We ran r2SCAN meta-GGA on wurtzite-type AlN containing Ge at 18.8% of cation sites and charge-balancing cation vacancies at 6.25% of cation sites (stress-free, one quasi-random Al36Ge9N48 cell, lowest unconstrained path found for polarization reversal in 48 formula units) (remark: not checked against measurements) and found that its polarization reversal barrier is 68.4 meV per formula unit.
When trimethylaluminium adsorbed on a full inhibitor layer of acetic acid (bound by AcOH + OH* → C2H3O2* + H2O; 3.4 per nm²), less one molecule per cell, on amorphous SiO2 with 4.1 OH per nm² (1.45 nm² cell, gas at 10 Pa) is calculated with transition-state theory on optB88-vdW//r²SCAN+rVV10 (remark: not checked against measurements; one patch of a glass that a learned potential made; the slab has a lower form; with estimated vibrations), the log10 of the equilibrium fractional coverage by the intact molecule at 250 °C, ignoring reactions is -3.5.
When a Ga atom (bonded to 5 O; 3.63 Å from the defect) at an O vacancy holding one H (charge +1; as H on metal; the missing O was bonded to 1 In and 3 Zn; nearest metals Zn at 1.9 Å, Zn at 1.9 Å, Zn at 2.3 Å, In at 2.4 Å and Ga at 3.6 Å) in a-InGaZnO₄ cooled at a rate of 270 × 10¹² K/s is calculated with LAK on r²SCAN geometries (remark: such values missed their lab check; a learned potential made the glass), the ⁷¹Ga NMR quadrupolar coupling parameter C_Q is -19.8 MHz.
When Sb on C's site in 4H-SiC in P63mc (4H polytype, hexagonal (h) C site, charge +1, no free-carrier scattering, averaged over directions) is calculated with HSE06 (partly with r²SCAN force constants) + T-matrix and Boltzmann transport (remark: the same calculation in r2SCAN missed its lab check on dopants that give free carriers; the defect's scattering is probably a little low; from a small supercell, whose images affect the defect strongly), the defect concentration for a 10% reduction in lattice thermal conductivity at 300 K is 9.4e+17 per cm³ and the defect concentration for a 50% reduction in lattice thermal conductivity at 300 K is 3.1e+19 per cm³.
We ran r²SCAN on HSE06 geometries on a Si monovacancy (VSi) in sinoite (disilicon dinitride oxide) (charge -3, spin 1/2, about C1 symmetry, nucleus: Si with 1 O at 1.63 Å and 3 N at 1.65 to 1.74 Å, 1.65 Å from the atom with the most spin) and found that its net spin within the atom's Voronoi cell is 0.003 electrons.
We ran HSE06 ΔSCF on r²SCAN+rVV10 geometries on an N atom (bonded to 3 C; one of 2 alike) of intact adsorbed 1,3-dimethylimidazol-2-ylidene on amorphous HfO₂ with 6.7 OH groups/nm² (coverage 0.84 per nm²) (remark: its lab check passed, but had no case like this; one small patch, and a learned potential made the glass) and found that its N 1s core-level binding energy (CLBE, from the surface's pre-adsorption vacuum level, aligned to one measured peak) is 405.75 eV.
When a two-atom system of uncharged Mn and Te in free space (lowest electronic state found, head-on collision, by centre-of-mass energy) is calculated with scalar-relativistic Hartree-Fock (remark: not checked against measurements), the internuclear separation at closest approach for E = 1 eV is 2.104 Å, the internuclear separation at closest approach for E = 3 eV is 1.965 Å, the internuclear separation at closest approach for E = 10 eV is 1.718 Å, the internuclear separation at closest approach for E = 30 eV is 1.444 Å, the internuclear separation at closest approach for E = 100 eV is 1.139 Å and the internuclear separation at closest approach for E = 300 eV is 0.872 Å.
We ran r²SCAN+rVV10 on a neutral Ge atom on Si's site in H-covered Si(110) (1.25 nm² cell) (remark: this method missed its lab check) and found that its E_seg(6→surface), negative = favourable is 0.12 eV, its subsurface segregation energy from layer 6 to layer 2, negative if favored is 0.00 eV, its subsurface segregation energy from layer 6 to layer 3, negative if favored is 0.00 eV and its segregation energy to the 4th atomic layer from the 6th (negative = energetically favored) is 0.00 eV.
We ran harmonic transition-state theory on rev-vdW-DF2 on the reaction Cu(dmap)2* → Cu(dmap)* + dmap* on Al-terminated θ-CuAl2(001) precovered with 1.6 dmap per nm² (1.83 nm² cell, dmap: 1-dimethylamino-2-propoxide) (remark: this method missed its lab check on clean surfaces' barriers; the surface itself rearranges; the layer rearranges into a higher form than its reference, and a lower one may exist; the barrier may be far too high, as the top wasn't joined to the reactant; no saddle, as the path falls straight to the products; may be too fast, as any rise to the separated fragments isn't counted) and found that its log10 of the reactive sticking coefficient at 300 °C, neglecting site blocking by the layer is 0.0.
When tantalum triselenide (TaSe₃) in P2₁/m, no. 11 (r2SCAN structure, axes b < a < c) is calculated with HSE06 hybrid DFT (remark: without dispersion, so weakly bound layers or chains may lie too far apart; its Fermi surface is small, so slight doping could change this greatly), the resistivity-mean free path product ρλ in the constant-λ approximation (from the orientationally averaged conductivity) is 725 ×10⁻¹⁶ Ω m².
We ran rev-vdW-DF2//r²SCAN+rVV10 on the reaction Mo(NtBu)2(NMe2)2 → Mo(NtBu)(NMe2)2* + NtBu* (Mo(NtBu)2(NMe2)2 = bis(tert-butylimido)bis(dimethylamido)molybdenum) on bare W(110) (1.48 nm² cell) (remark: r2SCAN+rVV10 missed its lab check on barriers; other bonds change too; the saddle covers only part of the step) and found that its ETS − EIS, with the adsorbed state as initial state (IS) is 0.38 eV and its transition-state energy relative to the separated reactants is -4.45 eV.
We ran r2SCAN meta-GGA on wurtzite-type AlN with boron substituted on 4.17% and gadolinium on 4.17% of the cation sites (stress-free, one quasi-random Al44B2Gd2N48 cell, single domain) (remark: the same calculation in r2SCAN+rVV10 missed its lab check) and found that its piezoelectric tensor component d33 is 5.3 pm/V, its piezoelectric tensor component d31 is -2.2 pm/V, its piezoelectric tensor component d15 is -2.6 pm/V and its effective piezoelectric coefficient d33,f of a clamped film along c is 3.97 pm/V.
We ran ωB97M-V/SMD//B3LYP-D4 with no outer waters on the aqueous conversion of [Hf(C2H5NO2)(OH)2(H2O)3]²⁺ (distorted pentagonal bipyramidal, singlet, ligand bound by 2 carboxyl O, protonated at amine N) to [Hf(C2H5NO2)(OH)2(H2O)4]²⁺ (capped trigonal prismatic, singlet, ligand bound by 1 carboxyl O, protonated at amine N) (balanced by liquid water; ligand, in any protonation state: glycinate) (remark: not checked against measurements) and found that its standard Gibbs energy difference (products − reactants) at 25 °C is 16.4 kJ/mol.
We ran transition-state theory on ωB97M-V//PBE0-D3(BJ) on the gas-phase reaction PtMe2(cod) + NH3 → PtMe(NH2)(cod) + CH4 (cod: 1,5-cyclooctadiene) (remark: not checked against measurements; the barrier from the reactants' complex may be much higher) and found that its log10 of the pseudo-first-order rate constant in s⁻¹ at 100 Pa of co-reactant and 200 °C is -15.8, its log10 of the pseudo-first-order rate constant in s⁻¹ at 100 Pa of co-reactant and 300 °C is -12.6 and its log10 of the pseudo-first-order rate constant in s⁻¹ at 100 Pa of co-reactant and 400 °C is -10.4.
When the gas-phase reaction GeH2(CO) → GeH2 + CO is calculated with r²SCAN-D4//PBE0-D3(BJ) (remark: not checked against measurements), the bond strength as the dissociation enthalpy at T = 298 K is 107.9 kJ/mol.
We ran r²SCAN molecular dynamics on the recoil ejection of SiF from the surface of H-terminated Si(100)-(2×1) (initially one H per dimer atom) with 1.7 H atoms per nm² replaced by F (kick along the outward normal to the group SiF as a whole, which has 3 Si-Si bonds to the surface and whose Si lies 1.51 Å below the highest atom, 1.18 nm² cell at 0 K, one trajectory after a recoil of 8.683 eV) and found that its kinetic energy of SiF along the surface normal at t = 8.8 fs is 7.70 eV, its kinetic energy of SiF along the surface normal at t = 19.3 fs is 5.39 eV, its kinetic energy of SiF along the surface normal at t = 29.8 fs is 3.65 eV, its kinetic energy of SiF along the surface normal at t = 44.8 fs is 2.59 eV, its kinetic energy of SiF along the surface normal at t = 61.3 fs is 2.02 eV and its kinetic energy of SiF along the surface normal at t = 79.3 fs is 1.47 eV.
We ran HSE06-D3(BJ)//r²SCAN+rVV10 on the reaction Sn* + 4 F* + 2 HNMe2(g) → Sn vacancy + SnF2(NMe2)2(g) + 2 HF(g) at a top Sn atom (originally bonded to 6 F) on SnF₄(001) surface (1.65 nm² cell) (remark: r2SCAN+rVV10 missed its lab check on which materials etch) and found that its ΔE_rxn per atom removed (overall reaction) is 4.71 eV.
When a two-atom system of uncharged Ni and Nb in free space (lowest electronic state found, head-on collision, by centre-of-mass energy) is calculated with scalar-relativistic PBE0 (remark: not checked against measurements), the internuclear separation at closest approach for E = 1 eV is 1.691 Å, the internuclear separation at closest approach for E = 3 eV is 1.597 Å, the internuclear separation at closest approach for E = 10 eV is 1.430 Å, the internuclear separation at closest approach for E = 30 eV is 1.239 Å, the internuclear separation at closest approach for E = 100 eV is 1.009 Å and the internuclear separation at closest approach for E = 300 eV is 0.800 Å.
We ran transition-state theory on ωB97M-V//PBE0-D3(BJ) on the gas-phase reaction PH2(NMe2) → PH3 + MeN=CH2 (remark: not checked against measurements) and found that its log10 of the first-order rate coefficient at the high-pressure limit, in s⁻¹, at 200 °C is -23.7, its log10 of the first-order rate coefficient at the high-pressure limit, in s⁻¹, at 300 °C is -17.3 and its log10 of the first-order rate coefficient at the high-pressure limit, in s⁻¹, at 400 °C is -12.7.
We ran RPBE//r²SCAN+rVV10 on the etch step *CoF + *F → CoF2(g) (the Co is an adatom, and takes F from the terrace) on Co(0001) at a terrace loading of 4.8 F/nm² (0.84 nm² cell) (remark: not checked against measurements; the open-shell product is less sure) and found that its Ea,overall (largest rise from any state to a later one, incl. desorption) is 1.63 eV.
When the reaction TiCl4* + SiCl3* → TiCl3* + SiCl4* on Si-terminated C49-TiSi2(021) (axes a < c < b) is calculated with RPBE//rev-vdW-DF2 (remark: this method puts whole depositions too far uphill; the surface itself rearranges), the energy change of the surface reaction, each species adsorbed on its own is 0.28 eV.
We ran r2SCAN meta-GGA on wurtzite-type AlN with calcium substituted on 8.33% and tin on 8.33% of the cation sites (stress-free, one quasi-random Al40Ca4Sn4N48 cell) and found that its clamped static relative permittivity perpendicular to the c axis is 8.61 and its clamped static relative permittivity along the c axis is 10.37.
When an O atom (bonded to 2 In and 2 Zn; 3.67 Å from the defect) at an O vacancy (charge 0; the missing O was bonded to 2 In and 2 Zn; nearest metals Zn at 1.7 Å, In at 2.0 Å, Zn at 2.3 Å, In at 2.5 Å and In at 3.2 Å) in a-In–Ga–Zn–O with cation ratio In:Ga:Zn = 3:1:2 is calculated with r2SCAN meta-GGA (remark: not checked against measurements; a learned potential made the glass; it may ionize in a larger cell; with the core hole its sign may differ), the initial-state ΔBE(O 1s) vs. the O mean in the defect-free film is 0.42 eV and the initial-state chemical shift of the O 1s XPS binding energy from the same atom's defect-free value is -0.10 eV.
When an O atom (bonded to 3 In and 1 Ga; 2.62 Å from the defect) at interstitial H (charge -1; as H on metal; nearest metals In at 1.9 Å, In at 2.0 Å, Zn at 3.1 Å, Zn at 3.2 Å and In at 3.3 Å) in amorphous In-Ga-Zn oxide (In:Ga:Zn = 2:1:2) is calculated with LAK on r²SCAN geometries (remark: such values missed their lab check; a learned potential made the glass; the structure isn't a minimum in HSE06; usually not the lowest form at this charge), the electric quadrupole coupling constant C_Q of the O-17 nucleus is 1.57 MHz.